When titanium on the scandium site in La-Sc-Al compound LaScAl2 (Fm-3m, #225) (1-in-8 replacement) is calculated with DFT-PBEsol (remark: doubtful), the substitution energy is 1.00 eV.
When the neutral yttrium self-interstitial in Y-Au-Ag-Ga compound Y2Au3AgGa4 (P-4m2, #115) (30-atom supercell) is calculated with DFT-PBEsol, the density of states within about 0.4 eV of the Fermi level is 0.388 states/eV per atom.
We ran DFT-PBEsol on a (10-10)-oriented film of Ca-Ag compound Ca2Ag (thickness ~7 Å, Sr replacing the outermost Ca atoms) and found that its density of states within about 0.2 eV of the Fermi level is 0.902 states/eV per atom.
We ran HSE06+D3(BJ) on Ga2AlTe3 (C2/m) and found that its calculated widest gap near the Fermi level is 1.892 eV and its calculated gap between filled and empty levels is 1.892 eV.
When a neutral tellurium vacancy (next to 3 Zr) in Hf4ZrS8Te2 (P3m1, #156) (45-atom supercell) is calculated with r2SCAN+D3(BJ), the mean outward shift of the defect site's first shell of neighbours is 0.252 Å and the largest shift of a host atom is 0.302 Å.
When a (110)-oriented film of Y-Pt-In compound Y4PtIn3 (thickness t ≈ 10 Å (ordered-cell indices)) is calculated with DFT-PBEsol, the work function is 3.52 eV.
We ran DFT-HSE06 on the (110) surface of HfGe2 (Cmcm) (14.7 Å film) (remark: doubtful: it includes the strain energy of another functional's geometry) and found that its surface energy is 1.60 J/m².
When antimony on the polonium site in Cs2PoCl2Br4 (I4/mmm, #139) (1-in-4 replacement) is calculated with r2SCAN+D4, the net spin moment of the cell is 1 μB and the largest spin moment on one atom is 0.185 μB.
When a neutral selenium vacancy (site 1 of 5) in a sheet of InGa5TeSe5 (36-atom supercell) is calculated with r2SCAN+rVV10 (remark: doubtful), the electron affinity is 4.63 eV.
We ran DFT-r2SCAN on the (11-20) face of lithium tantalum oxide LiTaO2 (P63/mmc, #194) (5.8 Å thick film) and found that its ionization energy is 3.03 eV.
We ran DFT-HSE06 on the (100) surface of Zr2Te (C2/m) (15.2 Å film) and found that its density of states within about 0.2 eV of the Fermi level is 0.551 states/eV per atom.
When the (010) face of NdO2 (neodymium dioxide) (C2/m, #12) (8.0 Å thick film) is calculated with DFT-PBEsol, the surface energy is 0.98 J/m².
We ran LDA+U on Zn substituting for Cu in BaCu2O2 (I41/amd) (1 in 12) (remark: doubtful: the moment doesn't fit the electron count, so bands are partly filled on this k-mesh) and found that its net spin moment of the cell is 0.574 μB and its largest spin moment on one atom is 0.125 μB.
We ran AM05 on a neutral indium-on-gold antisite in barium gold indium germanide BaAuIn2Ge (I4mm, #107) (25-atom cell, chemical potentials of the pure elements) (remark: doubtful: it includes the strain energy of another functional's geometry) and found that its formation energy is 0.85 eV.
When Zn substituting for B in Ba2SrB2O6 (R-3m) (1 in 8) is calculated with DFT-HSE06, the calculated widest gap near the Fermi level is 4.527 eV, the calculated gap between filled and empty levels is 0.000 eV, the net spin moment of the cell is 1 μB and the largest spin moment on one atom is 0.218 μB.
We ran DFT-r2SCAN on InGa2Al2As5 (Cm) and found that its mean distance from In to its 6 nearest neighbours is 2.809 Å and its mean distance from Ga to its 6 nearest neighbours is 2.693 Å.
We ran MS-PBEl on a neutral nitrogen interstitial defect in Ag-In compound AgIn2 (Fm-3m, #225) (24-atom supercell) and found that its density of states within about 0.4 eV of the Fermi level is 0.364 states/eV per atom.
We ran DFT-r2SCAN on the (010) Ge2STe surface (P21/m, #11) (8.0 Å thick film) and found that its electron affinity is 4.17 eV.
When the (100) face of Ti-Ag compound Ti3Ag (P4/nmm, #129) (8.6 Å thick film) is calculated with DFT-r2SCAN, the surface energy is 1.89 J/m².
When In substituting for Si in Ta2Si (I4/mcm) (25% In) is calculated with DFT-r2SCAN, the density of states within about 0.4 eV of the Fermi level is 0.539 states/eV per atom.
We ran optPBE-vdW on BaPdGeSi2 (I4mm, #107) and found that its density of states within about 0.2 eV of the Fermi level is 0.369 states/eV per atom.
We ran WC on a neutral carbon vacancy in Al2CO (aluminum monoxycarbide) (P-4m2, #115) (32-atom cell, chemical potentials of the pure elements) and found that its formation energy is 2.47 eV.
We ran PBEsol+D3(BJ) on the (101) face of CuAlSe2 (copper aluminum diselenide) (P42/m, #84) (8.3 Å thick film) (remark: doubtful: it includes the strain energy of another functional's geometry) and found that its surface energy is 0.57 J/m².
When CaP4 (P21/c) is calculated with BLYP, the calculated smallest direct gap is 1.010 eV.